First-principles data

1. triclinic La₂TeSeO₆F₂ [P1, #1]: PBEsol reciprocal of the direction-averaged inverse hole effective mass 1.984 m₀, VRH shear modulus G 15.28 GPa, E_Hill 38.71 GPa, maximum zone-centre phonon frequency ω_max of the modelled cell 808.2 1/cm, ΔH_mix relative to LaSeO₃F (P1̄) and LaTeO₃F (P1̄) 0.835 meV per atom, polycrystalline Poisson's ratio ν (Hill average) 0.267